Computed values

CoRh6Pt5 in Immm; r2SCAN meta-GGA; electrons per atom (filled shells, Co 3d): 7.5; band centre from the Fermi level (filled shells, Co 3d): -3.04 eV; electrons per atom (filled shells, Rh 4d): 8.2; band centre from the Fermi level (filled shells, Rh 4d): -2.84 eV; electrons per atom (filled shells, Pt 5d): 8.9; band centre from the Fermi level (filled shells, Pt 5d): -3.83 eV
CrAsTe4 in P2/m; r2SCAN+rVV10; electrons per atom (filled shells, Cr 3d): 4.9; band centre from the Fermi level (filled shells, Cr 3d): -2.09 eV; electrons per atom (filled shells, As 4s): 1.9; band centre from the Fermi level (filled shells, As 4s): -10.87 eV; electrons per atom (filled shells, As 4p): 3.1; band centre from the Fermi level (filled shells, As 4p): -4.16 eV
Ru5Al4Sn in P4/mmm; r2SCAN meta-GGA; electrons per atom (filled shells, Ru 4d): 7.6; band centre from the Fermi level (filled shells, Ru 4d): -2.12 eV; electrons per atom (filled shells, Al 3p): 2.0; band centre from the Fermi level (filled shells, Al 3p): -3.68 eV; electrons per atom (filled shells, Sn 5s): 1.1; band centre from the Fermi level (filled shells, Sn 5s): -9.00 eV
monoclinic C3H5BrN2O in P2_1/c; r2SCAN+rVV10; electrons per atom (filled shells, N 2p): 3.2; band centre from the valence band top (filled shells, N 2p): -6.84 eV; electrons per atom (filled shells, Br 4p): 5.7; band centre from the valence band top (filled shells, Br 4p): -0.47 eV
barylite-1O (Be2BaSi2O7); r2SCAN meta-GGA; electrons per atom (filled shells, Ba 5p): 5.9; band centre from the valence band top (filled shells, Ba 5p): -10.08 eV; electrons per atom (filled shells, Si 3p): 0.9; band centre from the valence band top (filled shells, Si 3p): -4.07 eV; electrons per atom (filled shells, O 2p): 5.1; band centre from the valence band top (filled shells, O 2p): -2.40 eV
triclinic C26H18F8N4O8 in P-1; r2SCAN+rVV10; electrons per atom (filled shells, C 2p): 2.4; band centre from the valence band top (filled shells, C 2p): -5.20 eV; electrons per atom (filled shells, H 1s): 0.6; band centre from the valence band top (filled shells, H 1s): -5.98 eV; electrons per atom (filled shells, O 2p): 4.7; band centre from the valence band top (filled shells, O 2p): -2.98 eV
cubic AlY4Se3 in Pm-3m; r2SCAN meta-GGA; electrons per atom (filled shells, Y 4d): 2.1; band centre from the Fermi level (filled shells, Y 4d): -3.10 eV; electrons per atom (filled shells, Al 3p): 2.4; band centre from the Fermi level (filled shells, Al 3p): -1.29 eV; electrons per atom (filled shells, Se 4p): 4.6; band centre from the Fermi level (filled shells, Se 4p): -4.84 eV
orthorhombic RhMo2Ti5 in Pbam; r2SCAN meta-GGA; electrons per atom (filled shells, Ti 3d): 2.8; band centre from the Fermi level (filled shells, Ti 3d): -1.73 eV; electrons per atom (filled shells, Mo 4d): 5.6; band centre from the Fermi level (filled shells, Mo 4d): -1.84 eV; electrons per atom (filled shells, Rh 4d): 8.3; band centre from the Fermi level (filled shells, Rh 4d): -3.50 eV
triclinic C24H28F10N2O6 in P-1; r2SCAN+rVV10; electrons per atom (filled shells, N 2p): 4.1; band centre from the valence band top (filled shells, N 2p): -5.41 eV; electrons per atom (filled shells, F 2p): 5.2; band centre from the valence band top (filled shells, F 2p): -6.90 eV
orthorhombic GaAu2Sr in Pnma; r2SCAN meta-GGA; electrons per atom (filled shells, Au 5d): 9.7; band centre from the Fermi level (filled shells, Au 5d): -4.89 eV; electrons per atom (filled shells, Ga 4s): 1.5; band centre from the Fermi level (filled shells, Ga 4s): -6.63 eV; electrons per atom (filled shells, Ga 4p): 2.8; band centre from the Fermi level (filled shells, Ga 4p): -3.05 eV
monoclinic CrYOSe2 in C2/m; r2SCAN meta-GGA; electrons per atom (filled shells, Y 4d): 1.3; band centre from the Fermi level (filled shells, Y 4d): -4.48 eV; electrons per atom (filled shells, Cr 3d): 4.5; band centre from the Fermi level (filled shells, Cr 3d): -2.99 eV; electrons per atom (filled shells, O 2p): 4.9; band centre from the Fermi level (filled shells, O 2p): -4.99 eV
triclinic C8H21Cl2NOPdS2 in P-1; r2SCAN+rVV10; electrons per atom (filled shells, C 2p): 3.1; band centre from the valence band top (filled shells, C 2p): -4.74 eV; electrons per atom (filled shells, O 2p): 5.0; band centre from the valence band top (filled shells, O 2p): -3.14 eV; electrons per atom (filled shells, S 3p): 3.8; band centre from the valence band top (filled shells, S 3p): -3.19 eV
tetragonal Sn6Ru4Y in I-42m; r2SCAN meta-GGA; electrons per atom (filled shells, Y 4d): 1.9; band centre from the Fermi level (filled shells, Y 4d): -2.18 eV; electrons per atom (filled shells, Ru 4d): 7.6; band centre from the Fermi level (filled shells, Ru 4d): -1.89 eV; electrons per atom (filled shells, Sn 5s): 1.4; band centre from the Fermi level (filled shells, Sn 5s): -7.22 eV
orthorhombic Au5Cu6Mn in Immm; r2SCAN meta-GGA; electrons per atom (filled shells, Mn 3d): 5.5; band centre from the Fermi level (filled shells, Mn 3d): -3.43 eV; electrons per atom (filled shells, Cu 3d): 9.8; band centre from the Fermi level (filled shells, Cu 3d): -2.65 eV; electrons per atom (filled shells, Au 5d): 9.7; band centre from the Fermi level (filled shells, Au 5d): -4.99 eV
monoclinic PuNpCs2Se4 in P2/m; r2SCAN+rVV10; electrons per atom (filled shells, Pu 5f): 5.3; band centre from the valence band top (filled shells, Pu 5f): -1.05 eV; electrons per atom (filled shells, Se 4p): 4.7; band centre from the valence band top (filled shells, Se 4p): -2.80 eV
tetragonal In8AuCa2 in P4/mmm; r2SCAN meta-GGA; electrons per atom (filled shells, Au 5d): 9.5; band centre from the Fermi level (filled shells, Au 5d): -5.50 eV; electrons per atom (filled shells, In 5s): 1.3; band centre from the Fermi level (filled shells, In 5s): -5.29 eV; electrons per atom (filled shells, In 5p): 2.1; band centre from the Fermi level (filled shells, In 5p): -3.06 eV
hexagonal Zn3Pd2NiZr3 in P-62m; r2SCAN meta-GGA; electrons per atom (filled shells, Zn 3d): 9.9; band centre from the Fermi level (filled shells, Zn 3d): -7.21 eV
monoclinic dilithium tetrachlorocuprate in C2/m; r2SCAN+U; electrons per atom (filled shells, Cu 3d): 9.3; band centre from the valence band top (filled shells, Cu 3d): -3.25 eV; electrons per atom (filled shells, Cl 3p): 5.6; band centre from the valence band top (filled shells, Cl 3p): -1.94 eV
monoclinic V2Zn3Si4O14 in C2/c; r2SCAN+U; electrons per atom (filled shells, Zn 3d): 9.9; band centre from the valence band top (filled shells, Zn 3d): -6.51 eV; electrons per atom (filled shells, V 3d): 3.1; band centre from the valence band top (filled shells, V 3d): -2.37 eV; electrons per atom (filled shells, Si 3p): 0.9; band centre from the valence band top (filled shells, Si 3p): -6.83 eV
triclinic Sn2CrLa6S14 in P1; r2SCAN meta-GGA; electrons per atom (filled shells, La 5d): 1.7; electrons per atom (filled shells, La 4f): 0.2; band centre from the valence band top (filled shells, La 4f): -2.73 eV; electrons per atom (filled shells, Cr 3d): 4.7; band centre from the valence band top (filled shells, Cr 3d): -1.98 eV; electrons per atom (filled shells, Sn 5s): 1.1
tetragonal Pd4HgF12 in I4/mmm; r2SCAN meta-GGA; electrons per atom (filled shells, Hg 5d): 9.9; band centre from the Fermi level (filled shells, Hg 5d): -5.40 eV; electrons per atom (filled shells, Pd 4d): 8.1; band centre from the Fermi level (filled shells, Pd 4d): -2.57 eV; electrons per atom (filled shells, F 2p): 5.6; band centre from the Fermi level (filled shells, F 2p): -4.40 eV
orthorhombic SnAu2P2 in Cmcm; r2SCAN meta-GGA; electrons per atom (filled shells, Au 5d): 9.5; band centre from the Fermi level (filled shells, Au 5d): -5.06 eV; electrons per atom (filled shells, Sn 5s): 1.8; band centre from the Fermi level (filled shells, Sn 5s): -6.75 eV; electrons per atom (filled shells, Sn 5p): 2.5; band centre from the Fermi level (filled shells, Sn 5p): -2.94 eV
monoclinic PtSiSb in P2_1/c; r2SCAN meta-GGA; electrons per atom (filled shells, Pt 5d): 8.9; band centre from the valence band top (filled shells, Pt 5d): -4.69 eV; electrons per atom (filled shells, Si 3p): 2.7; band centre from the valence band top (filled shells, Si 3p): -3.98 eV; electrons per atom (filled shells, Sb 5s): 1.7; band centre from the valence band top (filled shells, Sb 5s): -9.66 eV
cubic double perovskite CrAgCs2Br6; r2SCAN+U+rVV10; electrons per atom (filled shells, Br 4p): 5.6; band centre from the valence band top (filled shells, Br 4p): -1.64 eV